Simulation summary

Crystal, Space group, Case, Functional, Remark, Result
Sr2YScPt4Zn2, #21, -, PET-MAD-S 1.6 (machine-learned potential), -, transverse speed of sound in a polycrystal 1.724 km/s; elastic Debye temperature 205.6 K
TbRu2B2, #139, "-1.5% [110] uniaxial strain, lateral dimensions fixed", PET-OMat-S (machine-learned potential), -, lowest optical phonon at the zone centre (negative if imaginary) 96.22 cm⁻¹
Sr2Fe2OSe2F2, I4/mmm, at 12 GPa, PBEsol, -, density of states within about 0.2 eV of the Fermi level 0.482 states/eV per atom; spin polarisation near the Fermi level -10.73 %; largest spin moment on one atom 2.020 μB
BeHgS2, #115, "ε_[001] = -2.25%, uniaxial", HSE06, -, calculated band gap 2.1 eV
FeSi-type PdAl, -, "(001) biaxial strain, ε = +2%", MEAM (force field), -, "energy relative to the unstrained cell 7.081 meV/atom; mean in-plane stress, positive in tension 4.090 GPa"
ordered MgSe0.5Te0.5, #156, -, revPBE0, -, calculated band gap 3.3 eV
Hf3Zr2S6Se4, #156, under 0.5 GPa, r2SCAN+D3(BJ), without LO-TO splitting, highest zone-center phonon frequency 347 cm⁻¹
CoCuTi2, #44, -, r²SCAN, -, bulk modulus 156 GPa
YCoH6, #166, -, GAM, without LO-TO splitting, highest zone-center phonon frequency 1871 cm⁻¹
LaFeGa5, P4/mmm, on the lattice of ScFeGa5, TM, -, density of states within about 0.2 eV of the Fermi level 0.440 states/eV per atom
Co3Al, #221, -, HSE06, -, calculated band gap 0.0 eV
La2HfZrGe2, #71, -, HSE06, -, density of states within about 0.2 eV of the Fermi level 1.002 states/eV per atom; shear modulus (Hill average) 20.20 GPa; Young's modulus (Hill average) 55.20 GPa; Poisson's ratio (Hill average) 0.366; longitudinal speed of sound in a polycrystal 3.563 km/s; transverse speed of sound in a polycrystal 1.638 km/s